Computed values

## In3Al3P2As4 in P3m1, +1.5% biaxial strain in the (0001) plane
PBEsol+D3(BJ) results
effective mass of electrons: 0.06 m_0

## ordered Si0.5Ge0.5O2 in I-4, +1.8% shear strain between [100] and [001]
HSEsol results
effective mass of electrons: 0.53 m_0

## As1 O6 Sb1 Sr1 in P-31c
DFT-PBEsol results
effective mass of electrons: 0.41 m_0

## Hf2PtS6 in P-3m1
HSE06+D3(BJ) results
effective mass of electrons: 0.53 m_0

## C10H4Cl5NO2S in P-1, -1% uniaxial strain along [001]
rev-vdW-DF2 results
effective mass of electrons: 4.81 m_0

## Br1 F1 Pb1, two-dimensional crystal
DFT-PBEsol results
effective mass of electrons: 0.41 m_0

## La2TaNbO8 in C2, +0.8% biaxial strain in the (100) plane
SCAN results
effective mass of electrons: 2.66 m_0

## As2 Bi1 Cs1 Mg3 Zn1 in Pmm2
DFT-r2SCAN results
remark: doubtful
effective mass of electrons: 0.35 m_0